Simulation summary

TbMoB4 in Pbam; r2SCAN meta-GGA (remark: 4f levels left out); first-order pressure coefficient of the electronic gap: -4.9 meV/GPa; theoretical hydrostatic deformation potential of the gap (dE_g/dlnV): 1.08 eV; theoretical volume deformation potential of the minimum direct band gap: 0.62 eV; hydrostatic bulk modulus: 222 GPa
KLi$_{2}$As in Pmmn; r2SCAN meta-GGA; first-order pressure coefficient of the electronic gap: 144 meV/GPa; theoretical hydrostatic deformation potential of the gap (dE_g/dlnV): -3.04 eV; theoretical volume deformation potential of the minimum direct band gap: -3.04 eV; hydrostatic bulk modulus: 21.1 GPa
C8H14N4O4S2Zn in C2/c; r2SCAN+rVV10; first-order pressure coefficient of the electronic gap: -36.7 meV/GPa; theoretical hydrostatic deformation potential of the gap (dE_g/dlnV): 0.48 eV; theoretical volume deformation potential of the minimum direct band gap: 0.34 eV; hydrostatic bulk modulus: 13.1 GPa
SrCoRhO$_{6}$ in P1; r2SCAN+U; first-order pressure coefficient of the electronic gap: -9.2 meV/GPa; theoretical hydrostatic deformation potential of the gap (dE_g/dlnV): 0.95 eV; theoretical volume deformation potential of the minimum direct band gap: 0.95 eV; logarithmic volume derivative of the magnetic moment: 0.27; hydrostatic bulk modulus: 103 GPa
Cd(IO$_{3}$)$_{2}$ in P2$_{1}$2$_{1}$2$_{1}$; r2SCAN+rVV10; first-order pressure coefficient of the electronic gap: -62.3 meV/GPa; theoretical hydrostatic deformation potential of the gap (dE_g/dlnV): 2.81 eV; theoretical volume deformation potential of the minimum direct band gap: 3.05 eV; hydrostatic bulk modulus: 45.1 GPa
Bi$_{10}$Mo$_{3}$O$_{24}$ in C2; r2SCAN meta-GGA; first-order pressure coefficient of the electronic gap: -57.9 meV/GPa; theoretical hydrostatic deformation potential of the gap (dE_g/dlnV): 3.52 eV; theoretical volume deformation potential of the minimum direct band gap: 3.61 eV; hydrostatic bulk modulus: 60.8 GPa
C$_{3}$H$_{5}$N$_{9}$O$_{3}$ in P2$_{1}$; r2SCAN+rVV10; first-order pressure coefficient of the electronic gap: -67.1 meV/GPa; theoretical hydrostatic deformation potential of the gap (dE_g/dlnV): 1.37 eV; theoretical volume deformation potential of the minimum direct band gap: 1.61 eV; hydrostatic bulk modulus: 20.4 GPa
C$_{14}$H$_{12}$MnNO$_{3}$ in P$\bar{1}$; r2SCAN+rVV10; first-order pressure coefficient of the electronic gap: 5.9 meV/GPa; theoretical hydrostatic deformation potential of the gap (dE_g/dlnV): -0.07 eV; theoretical volume deformation potential of the minimum direct band gap: 0.18 eV; hydrostatic bulk modulus: 11.9 GPa
YSc2N3 in P-3m1; r2SCAN meta-GGA; first-order pressure coefficient of the electronic gap: -9.8 meV/GPa; theoretical hydrostatic deformation potential of the gap (dE_g/dlnV): 1.90 eV; theoretical volume deformation potential of the minimum direct band gap: 2.19 eV; hydrostatic bulk modulus: 194 GPa
CsAg$_{2}$BiS$_{3}$ in P2$_{1}$/c; r2SCAN+rVV10; first-order pressure coefficient of the electronic gap: 24.5 meV/GPa; theoretical hydrostatic deformation potential of the gap (dE_g/dlnV): -0.81 eV; theoretical volume deformation potential of the minimum direct band gap: -0.37 eV; hydrostatic bulk modulus: 32.8 GPa
Sr$_{2}$Sb$_{2}$O$_{2}$Se$_{3}$ in C2/m; r2SCAN meta-GGA; first-order pressure coefficient of the electronic gap: -37.9 meV/GPa; theoretical hydrostatic deformation potential of the gap (dE_g/dlnV): 1.53 eV; theoretical volume deformation potential of the minimum direct band gap: 0.81 eV; hydrostatic bulk modulus: 40.3 GPa
Sr$_{3}$Co$_{2}$WO$_{9}$ in C2/m; r2SCAN+U; first-order pressure coefficient of the electronic gap: -0.5 meV/GPa; theoretical hydrostatic deformation potential of the gap (dE_g/dlnV): 0.08 eV; theoretical volume deformation potential of the minimum direct band gap: -2.75 eV; logarithmic volume derivative of the magnetic moment: 0.06; hydrostatic bulk modulus: 160 GPa
CuMnFeO$_{4}$ in P4$_{1}$22; r2SCAN+U; first-order pressure coefficient of the electronic gap: 12.2 meV/GPa; theoretical hydrostatic deformation potential of the gap (dE_g/dlnV): -2.06 eV; theoretical volume deformation potential of the minimum direct band gap: -2.09 eV; logarithmic volume derivative of the magnetic moment: 0.58; hydrostatic bulk modulus: 169 GPa
Cs$_{2}$SiF$_{6}$ in Fm$\bar{3}$m; r2SCAN meta-GGA; first-order pressure coefficient of the electronic gap: 263 meV/GPa; theoretical hydrostatic deformation potential of the gap (dE_g/dlnV): -5.24 eV; theoretical volume deformation potential of the minimum direct band gap: -5.24 eV; hydrostatic bulk modulus: 19.9 GPa
LaYIrO$_{6}$ in P$\bar{3}$1c; r2SCAN meta-GGA; first-order pressure coefficient of the electronic gap: -4.9 meV/GPa; theoretical hydrostatic deformation potential of the gap (dE_g/dlnV): 0.58 eV; theoretical volume deformation potential of the minimum direct band gap: 1.04 eV; logarithmic volume derivative of the magnetic moment: 0.12; hydrostatic bulk modulus: 119 GPa
RuBi$_{4}$Br$_{2}$ in C2/m; r2SCAN+rVV10; first-order pressure coefficient of the electronic gap: -160 meV/GPa; theoretical hydrostatic deformation potential of the gap (dE_g/dlnV): 2.89 eV; theoretical volume deformation potential of the minimum direct band gap: 2.85 eV; hydrostatic bulk modulus: 18.1 GPa
CuCr(PO$_{4}$)$_{2}$ in P2$_{1}$/m; r2SCAN+U; first-order pressure coefficient of the electronic gap: 0.5 meV/GPa; theoretical hydrostatic deformation potential of the gap (dE_g/dlnV): -0.04 eV; theoretical volume deformation potential of the minimum direct band gap: -0.13 eV; logarithmic volume derivative of the magnetic moment: -0.22; hydrostatic bulk modulus: 78.3 GPa
C$_{2}$H$_{9}$N$_{4}$O$_{4}$P in Cc; r2SCAN+rVV10; first-order pressure coefficient of the electronic gap: -63.0 meV/GPa; theoretical hydrostatic deformation potential of the gap (dE_g/dlnV): 1.05 eV; theoretical volume deformation potential of the minimum direct band gap: 0.75 eV; hydrostatic bulk modulus: 16.7 GPa
InTi$_{4}$Te$_{8}$ in R3m; r2SCAN+rVV10; first-order pressure coefficient of the electronic gap: -12.0 meV/GPa; theoretical hydrostatic deformation potential of the gap (dE_g/dlnV): 0.54 eV; theoretical volume deformation potential of the minimum direct band gap: 0.83 eV; logarithmic volume derivative of the magnetic moment: 0.47; hydrostatic bulk modulus: 45.0 GPa
V$_{5}$Se$_{2}$S$_{6}$ in C2/m; r2SCAN meta-GGA; first-order pressure coefficient of the electronic gap: -4.6 meV/GPa; theoretical hydrostatic deformation potential of the gap (dE_g/dlnV): 0.32 eV; theoretical volume deformation potential of the minimum direct band gap: 0.05 eV; logarithmic volume derivative of the magnetic moment: 0.32; hydrostatic bulk modulus: 69.2 GPa
BaSr$_{2}$TiO$_{5}$ in Immm; r2SCAN meta-GGA; first-order pressure coefficient of the electronic gap: 7.4 meV/GPa; theoretical hydrostatic deformation potential of the gap (dE_g/dlnV): -0.86 eV; theoretical volume deformation potential of the minimum direct band gap: -0.86 eV; hydrostatic bulk modulus: 116 GPa
CaVF$_{6}$ in P$\bar{1}$; r2SCAN+U; first-order pressure coefficient of the electronic gap: 2.9 meV/GPa; theoretical hydrostatic deformation potential of the gap (dE_g/dlnV): -0.01 eV; theoretical volume deformation potential of the minimum direct band gap: -0.50 eV; logarithmic volume derivative of the magnetic moment: -0.01; hydrostatic bulk modulus: 4.8 GPa
SrCa(CO$_{3}$)$_{2}$ in Pmc2$_{1}$; r2SCAN meta-GGA; first-order pressure coefficient of the electronic gap: 44.2 meV/GPa; theoretical hydrostatic deformation potential of the gap (dE_g/dlnV): -3.38 eV; hydrostatic bulk modulus: 76.5 GPa
La$_{2}$FePdO$_{6}$ in C2/m; r2SCAN+U; first-order pressure coefficient of the electronic gap: -31.2 meV/GPa; theoretical hydrostatic deformation potential of the gap (dE_g/dlnV): 4.91 eV; theoretical volume deformation potential of the minimum direct band gap: 4.71 eV; logarithmic volume derivative of the magnetic moment: 0.23; hydrostatic bulk modulus: 158 GPa